First-principles data

Formula; System; Theory; on-site force constant of B along the softest direction [eV/Å²]; Intermediate principal on-site spring constant k_mid of boron [eV/Å²]; Maximum principal value of the onsite force-constant tensor Φ_ii of the boron atom [eV/Å²]
4H-carborundum; boron interstitial defect (B_i), 4H polytype, charge +1; DFT-r2SCAN; 11.5; 12.4; 12.4